Crystal; Case; Method; Remark; Energy of the adsorbed products relative to the separated reactants [eV]
a-HfO2 (6.7 OH/nm²); reaction MoOCl4 → MoOCl4* (in which the surface's O-H bond parts), 1.19 nm² of surface per supercell; r2SCAN+rVV10; "not checked against measurements; one patch of a glass that a learned potential made; other bonds change too"; -2.23